clean (0001) surface of β-Si₃N₄, O atom (bonded to C, and to Si of the surface) of intact adsorbed HCOOH, surface coverage 0.67 nm⁻² by r2SCAN on r2SCAN+rVV10 geometries (remark: the surface is metastable, as it has a lower form; at best metastable, as a reacted form is lower) -> ground-state q_Bader(O) -1.40 e, QTAIM charge of O in the presence of the core hole, including the hole's charge -0.79 e, Bader electron gain ΔN of the adsorbate in response to core ionization (overestimates the transferred charge) 0.33
rhombohedral LaAlO3 in R-3c, Mg on Al's site next to N on O's site, charge +2, C1 symmetry, further mode above the host's phonon bands: the highest of 3, largest on an O with 2 Al and 2 La as neighbours by r²SCAN -> harmonic vibrational frequency 853 cm-1
clean GaP(110), etch step *Ga + *PH2 + HCl(g) → *Ga-Cl + PH3(g) (HCl turning PH2 into PH3; once the site has reacted with 2 HCl), 1.25 nm² surface cell by ωB97M-V//r2SCAN+rVV10 (remark: not checked against measurements) -> adsorption energy before reaction (negative if bound) -0.38 eV, reaction energy at infinite separation of both reactants and products 0.62 eV, ΔE (separated reactants → separated products, best site) -0.80 eV, energy change from the separated reactants to the products as adsorbed, desorption not included -0.39 eV
vacuum-separated Hf₀.₅Zr₀.₅O₂ (110) slab containing 12 cation planes and constructed from the tetragonal structure (space group P42/nmc), 3.6 x 3.6 x 5.2 Å reference cell for hkl, interleaved Hf and Zr planes, uncovered surfaces by r2SCAN+rVV10 (remark: not checked against measurements; it may have no barrier to the lower form; only metastable) -> longitudinal surface stress along the 5.06 Å edge of the surface cell (negative if compressive) 1.65 N/m, surface stress τ transverse to the 5.06 Å unit-cell edge (τ > 0 tensile) 6.06 N/m, magnitude of the surface shear stress along the 5.06 Å cell edge 0.04 N/m
amorphous In-Ga-Zn-O (In:Ga:Zn = 1:1:2), O atom (neighbours Zn at 2.02 Å (which has 4 O), Zn at 2.05 Å (4 O), Zn at 2.07 Å (5 O), In at 2.11 Å (5 O); 2.41 Å from the defect) at an O vacancy with one H 4.0 Å away (charge 0; as H on metal; the missing O was bonded to 2 In and 2 Zn; the metals nearest to the vacant site are Ga at 1.8 Å, In at 2.0 Å, Zn at 2.1 Å, Zn at 2.8 Å and Zn at 3.3 Å) by r²SCAN (remark: a learned potential made the glass; this form is never the stable one in HSE06) -> N_s↑ − N_s↓ in the atom's PAW sphere 0.003 electrons, p-orbital spin population in the atom's PAW sphere 0.050 electrons
In-Zn-O in the amorphous phase (In:Zn at. ratio 5:1), In atom (with a share of the trapped electrons; neighbours O at 2.06, 2.11, 2.20 and 2.21 Å; nearest metal Zn at 3.06 Å; 2.06 Å from the defect) at an O vacancy (charge 0; the missing O was bonded to 3 In and 1 Zn; nearest metals In at 2.1 Å, Zn at 2.1 Å, In at 2.1 Å, In at 2.4 Å and In at 3.8 Å) by LAK ΔSCF on r2SCAN geometries (remark: not checked against measurements; a learned potential made the glass; it may ionize in a larger cell) -> In 3d chemical shift in binding energy, referenced to the average of all In sites in the defect-free film -0.54 eV
a Si vacancy near the interface of nitrided SiO2 on the polar faces of 4H-SiC, 5.8 Å into the 4H-SiC from interface 1, the Si face, (0001), of 4H-SiC against nitrided SiO2, at a site bonded to 4 C by r²SCAN (remark: one site in one model; a metastable level in HSE06; the defect moves or rebonds away from this site; includes a wider rearrangement of the stack; the same calculation in HSE06 missed its lab check) -> trap energy E_T − E_V for the +1/-1 transition, with E_V of 4H-SiC 1.54 eV
Mg substituting for Si at the coincidence interface of tetragonal WSi₂(110) with Ti-terminated TiN(111), most stable site, solute coverage 1 atom per 0.71 nm², 4:9 coincidence cell, 0.2° rotation, TiN strained 1.2% and 0.4% by r²SCAN (remark: an idealized interface, with no sites tried inside the TiN) -> d_min(Mg-Si) at the Mg solute 2.58 Å, d_min(Mg-W) at the Mg solute 2.68 Å, d_min(Mg-Ti) at the Mg solute 2.77 Å, d_min(Mg-N) at the Mg solute 3.51 Å, Q_Bader(Mg solute) 1.56 e, m_Hirshfeld of the Mg solute 0.00 μB
In-Zn-O in the amorphous phase (In:Zn at. ratio 1:5), O atom (bonded to 2 In and 2 Zn at 2.01 to 2.21 Å), undefected host, quenched structure no. 4 by r²SCAN (remark: such values missed their lab check; a learned potential made the glass) -> C_Q (e²qQ/h) of ¹⁷O 2.48 MHz, η (EFG) 0.65
Mo((CH3)3CN)2Cl2 adsorbed on Mo(110) precovered with 11.4 H per nm², surface cell area 1.75 nm² by optB88-vdW//rev-vdW-DF2 (remark: the same calculation in rev-vdW-DF2 missed its lab check on clean surfaces) -> adsorption energy ΔE_ads (exothermic negative) -4.25 eV
hexagonal lanthana in P3̄m1, copper dopant on a lanthanum site, charge +2, spin 1, about C1 symmetry, nucleus: La with 7 O at 2.33 to 2.78 Å, 2.78 Å from the atom with the most spin, mean of 2 alike by PBEsol on HSE06 geometries (remark: a lower, rearranged state exists) -> atomic spin population (Voronoi partitioning) -0.005 electrons
Ta diffusion along the Σ7 (321)[-111] symmetric tilt grain boundary in fcc Rh by PBEsol (remark: the same calculation in r2SCAN missed its lab check) -> sum of migration energy along [1̄11] and any defect formation energy 2.01 eV, sum of migration energy along [14̄5] and any defect formation energy 2.20 eV, change in diffusion activation energy from bulk to boundary (direction of lowest activation energy) -2.04 eV, Q_gb,min − Q_bulk + E_seg -2.15 eV
hafnon (hafnium silicate), silicon vacancy, charge +2, spin 2, about Cs symmetry, nucleus: O with 1 O at 1.32 Å and 2 Hf at 2.27 to 2.81 Å, 5.44 Å from the atom with the most spin by r2SCAN on HSE06 geometries (remark: a lower, rearranged state exists; the state is in doubt) -> quadrupolar coupling constant χ of oxygen-17 -13.4 MHz, atomic spin population (Voronoi partitioning) 0.491 electrons
amorphous ZrO₂ film on amorphous SiO₂, O atom (bonded to 2 Si at 1.71 to 1.76 Å and 1 Zr at 2.17 Å; 1.5 Å from the defect's centre; 0.7 Å into the amorphous SiO2 from the interface) at an O vacancy (charge +2; 0.3 Å into the amorphous ZrO2 from the interface) in a stack by HSE06 (remark: one small model of the interface; includes a wider rearrangement of the stack; atoms move off their sites) -> q_IAO(O) in the ground state -0.89 e
Cu substituting for one Si atom in the top layer of Si/Ti-terminated Ti₅Si₃(0001) by rev-vdW-DF2 (remark: this method missed its lab check on pure metals) -> energy to replace one silicon atom with copper using the elemental solids as reservoirs 1.91 eV, ΔE_seg (this site minus the equivalent site at 5.1 Å depth) -0.21 eV
HCOOH* → HCOO* + H* on ethylbenzene-precovered Ru(101̄5) (1.8 molecules/nm²), 1.69 nm² cell, PhEt: ethylbenzene by RPBE//rev-vdW-DF2 -> reverse activation barrier from the separately adsorbed products 2.32 eV
shorted FeCAP made of (001)-oriented Pca21 Hf₀.₅Zr₀.₅O₂ and (111)-oriented, titanium-terminated TiN electrodes, 8 cation planes thick, ordered alloy, rock-salt TiN strained to fit the film, abrupt single-domain model, polarization counted from cubic fluorite, polarized from bottom to top, with one O vacancy between cation planes 5 and 6 from the bottom, on a site that is threefold in the bulk, one per 79 Å², neutral cell, planes counted from the interface that the polarization points away from by r2SCAN+rVV10 (remark: not checked against measurements; the film became distorted at an interface) -> ΔE_band relative to E_F at cation plane no. 1 (defective − defect-free) 0.00 eV, ΔE_band relative to E_F at cation plane no. 2 (defective − defect-free) 0.00 eV, ΔE_band relative to E_F at cation plane no. 3 (defective − defect-free) 0.00 eV, ΔE_band relative to E_F at cation plane no. 4 (defective − defect-free) 0.00 eV, ΔE_band relative to E_F at cation plane no. 5 (defective − defect-free) -0.01 eV, ΔE_band relative to E_F at cation plane no. 6 (defective − defect-free) 0.03 eV
isolated Sb adatom on Cu(111) at an A step (square microfacet) by transition-state theory on RPBE with r2SCAN+rVV10's prefactor (remark: the same calculation in r2SCAN+rVV10 missed its lab check on barriers; the prefactor is assumed, and may be tenfold off) -> interlayer mass-transport rate per path, exchange mechanism, downward, at 25 °C 2e+10 s⁻¹, interlayer mass-transport rate per path, exchange mechanism, downward, at 100 °C 5e+10 s⁻¹
free-standing (001) slab of monoclinic (P21/c) HfO₂ with 6 cation layers, 2×1 in-plane supercell, bare slab, 2 Nd replacing Hf plus 1 O vacancy in a 53 Å² cell, dopants in the topmost cation layer by LDA on r2SCAN+rVV10 geometries (remark: the same calculation in r2SCAN+rVV10 missed its lab check; includes a lasting rearrangement of the host; the doped film is only metastable with the dopants in the middle) -> dopant segregation energy referenced to the mid-film site, negative when segregation is favored -1.664 eV per Nd
Ga-Zn-O in the amorphous phase (Ga:Zn at. ratio 1:5), Zn atom (bonded to 4 O; 3.56 Å from the defect) at interstitial H (charge +1; as a hydroxyl; nearest metals Zn at 2.3 Å, Zn at 2.4 Å, Zn at 2.4 Å, Ga at 2.6 Å and Zn at 3.1 Å) by HSE06 on r2SCAN geometries (remark: such values missed their lab check; a learned potential made the glass; includes a lasting rearrangement of the glass) -> ⁶⁷Zn quadrupolar coupling constant C_Q 23.8 MHz
adlayer of iPr-amd on Al-terminated Ni2Al3(10-11), 1.93 nm² cell, iPr-amd: N,N'-diisopropylacetamidinate by rev-vdW-DF2 -> WF at 2.1 per nm² 2.31 eV, layer-averaged Bader charge of the adsorbates at a surface density of 2.1 nm⁻² -1.09 e
the reaction Al(CH3)Cl* → AlCl* + CH3* on Al/Cu-terminated η2-CuAl(001) (axes b < c < a) by harmonic transition-state theory on r2SCAN+rVV10//rev-vdW-DF2 (remark: the same calculation in rev-vdW-DF2 missed its lab check on barriers) -> log10 of the forward rate constant in s⁻¹ at 200 °C 3.7, log10 of the forward rate constant in s⁻¹ at 300 °C 5.3, log10 of the forward rate constant in s⁻¹ at 400 °C 6.4, log10 of the reverse rate constant in s⁻¹ at 300 °C, per site at unit coverages 7.0
hydroxylated α-Al2O3(1-102), with 4.1 terminal OH and 4.1 bridging OH per nm², ordered monolayer of the aminosilane C8H21NSi (O-H* + R-SiMe2(NMe2) → O-SiMe2R* + HNMe2, R = butyl), 2.05 molecules per nm², 1 per cell by rev-vdW-DF2 (remark: this kind of calculation missed its lab check; such tilts were far too large) -> cant angle of the chains from the surface normal 70 °
Ag substituting for one Ni atom at a depth of 3.3 Å in Ni/Si-terminated NiSi(010), axes chosen so that b < a < c by RPBE on rescaled rev-vdW-DF2 geometries (remark: the same calculation in rev-vdW-DF2 missed its lab check on pure metals) -> substitution energy ΔE_sub (Ag source: solid Ag, Ni sink: bulk ferromagnetic Ni) 2.32 eV, ΔE_seg (this site minus the equivalent site at 5.0 Å depth) -0.04 eV
α-gallium nitride, complex of a manganese dopant on a gallium site and a magnesium dopant on a gallium site, charge 0, spin 3/2, about Cs symmetry, nucleus: Mn with 4 N at 1.81 to 1.94 Å, part of the defect and with the most spin by DD-PBE0 on HSE06 geometries -> atomic spin population (Voronoi partitioning) 2.969 electrons
La₂Si₂O₇ (amorphous), reaction Si-O + NH3 → Si-NH2 + H-O of one molecule with one Si-O bond, for cleavage of an individual 1.63 Å Si–O bond chosen for a low-lying transition state, target Si bearing 4 O, departing O shared by 1 Si and 2 La at 100° and 130° to that bond by PBE0-D3(BJ) on r2SCAN+rVV10 geometries (remark: barely checked against measurements; a learned potential made the glass; other bonds change too; probably about 0.2 eV too low, to judge by coupled cluster on molecules; the search is unsure in glasses with a metal; the highest of 3 saddles; includes the molecule's move from another atom, where it may react more easily) -> E_act with respect to the molecule's most favorable state next to the bond 0.94 eV
tungsten on gallium's site with extra fluorine near the interface of amorphous SiO₂ on amorphous InGaZnO₄, model 2, in the amorphous InGaZnO₄, 2.5 Å away from interface 1 by r²SCAN (remark: one site in one model; includes a wider rearrangement of the stack; a lower state of another sort isn't counted; not checked against measurements) -> dissociation energy for release of a free F atom, E_F = E_VBM of a-InGaZnO₄ 3.01 eV, fluorine binding energy (positive when bound, relative to the free atom) for a midgap Fermi level in amorphous InGaZnO₄ 3.77 eV, energy gain on capture of a free F atom (positive if bound), Fermi level at the a-InGaZnO₄ conduction band minimum 4.52 eV
amorphous Ga2O3, Ga atom (bonded to 5 O; 3.36 Å from the defect) at an O vacancy with one H 2.6 Å away (charge -1; as H on metal; the missing O was bonded to 4 Ga; the metals nearest to the vacant site are Ga at 1.5 Å, Ga at 1.8 Å, Ga at 2.3 Å, Ga at 2.3 Å and Ga at 3.3 Å) by HSE06 on r2SCAN geometries (remark: such values missed their lab check; a learned potential made the glass; metals trap two of the electrons) -> nuclear quadrupole coupling constant C_Q of ⁷¹Ga -16.7 MHz
first transition state in the aqueous cleavage of the Si-Si bond of Si(OH)3-SiH2CH3 (a cluster model of carbon-doped silicon) by HF2⁻, 3 further explicit waters, etchant at 1 mol/L, associative path; at this point: Si-F forms and H transfer by ωB97M-V/SMD//B3LYP-D4 -> WBI of the Si–Si bond to the leaving group 0.90, q_IAO(central Si) 1.51 e, IAO charge q(Si) of the leaving atom 0.57 e, bond order (Wiberg) of the nascent Si–F bond 0.16
CdTe (cadmium telluride) in F4̄3m, mode I cleavage on (100), cleaved between atomic layers 1.64 Å apart, one surface Te-terminated and the other Cd-terminated by r²SCAN -> decohesion stress at 0.15 Å opening without atomic relaxation 3.62 GPa, decohesion stress at 0.3 Å opening without atomic relaxation 6.60 GPa, decohesion stress at 0.45 Å opening without atomic relaxation 8.94 GPa, decohesion stress at 0.6 Å opening without atomic relaxation 10.6 GPa, decohesion stress at 0.8 Å opening without atomic relaxation 12.0 GPa, decohesion stress at 1 Å opening without atomic relaxation 12.3 GPa
Ga-Zn-O in the amorphous phase (Ga:Zn at. ratio 2:1), O atom (of a hydroxyl; neighbours Ga at 1.88 Å (which has 4 O), Ga at 1.93 Å (5 O); H at 0.973 Å; 0.97 Å from the defect) at interstitial H (charge +1; as a hydroxyl; nearest metals Ga at 2.5 Å, Ga at 2.6 Å, Ga at 2.7 Å, Zn at 2.9 Å and Ga at 2.9 Å) by LAK with a full core hole on r2SCAN geometries (remark: such values missed their lab check; a learned potential made the glass; includes a lasting rearrangement of the glass) -> change in oxygen K-edge X-ray absorption onset energy from that of the same atom without the defect 1.38 eV, O K-edge absorption centroid shift relative to the same atom without the defect 0.75 eV
monoclinic hafnia in P2₁/c, complex of a tungsten dopant on a hafnium site and a lutetium dopant on a hafnium site, charge 0, spin 1/2, about C1 symmetry, nucleus: Hf with 7 O at 2.04 to 2.23 Å, 3.41 Å from the atom with the most spin by r2SCAN on HSE06 geometries (remark: hardly checked against measurements for such a metal; the isotropic part lacks core polarization) -> isotropic hyperfine coupling constant of ¹⁷⁷Hf 27.0 MHz, dipolar ¹⁷⁷Hf hyperfine coupling constant T (A∥ = a_iso + 2T) 0.87 MHz